DFT results

Compound	Case	Method	Remark	Defect segregation energy with respect to bulk WSi$_2$ (negative = bound) [eV]
diffusion of the interstitial B along the coincidence interface of tetragonal WSi2(110) with Ti-terminated TiN(111)	matched at 4:9 surface cells, rotated by 0.2°, TiN strained by 1.2% and 0.4%	PBEsol	the same calculation in r2SCAN missed its lab check; an idealized interface	-2.13